Calculated properties

When the reaction Al(N(CH3)2)3I* → Al(N(CH3)2)3* + I* on Al-terminated D023-ZrAl3(110) is calculated with rev-vdW-DF2, the stretched Al-I bond length in the TS geometry (bond breaking) is 3.38 angstrom, the absolute value of the transition-state imaginary frequency, frozen slab is 43 1/cm, the net adsorbate charge at the transition state from Bader analysis is -1.21 e and the ZPVE correction to the forward barrier height is -0.02 eV.

When AlI3* → AlI2* + I* on Ta-precovered, Al-terminated Al3Ta(110) (17.9 Ta/nm²) (1.4 nm² cell) is calculated with rev-vdW-DF2 (remark: further bonds break past the saddle), the stretched Al-I bond length in the TS geometry (bond breaking) is 2.77 angstrom, the absolute value of the transition-state imaginary frequency, frozen slab is 34 1/cm, the net adsorbate charge at the transition state from Bader analysis is -0.90 e and the ZPVE correction to the forward barrier height is -0.01 eV.